DFT results

With DD-PBE0 on HSE06 geometries, we obtain for interstitial Ta in zinc-blende GaAs in F-43m (charge +2, spin 3/2, about Td symmetry, nucleus: As with 4 Ga at 2.48 to 2.54 Å and 1 Ta at 2.84 Å, 2.84 Å from the atom with the most spin, mean of 6 alike) (remark: the isotropic part lacks core polarization) a ⁷⁵As isotropic hfcc of -2.91 MHz and a ⁷⁵As anisotropic HFCC (A∥ − A_iso)/2 of 12.2 MHz.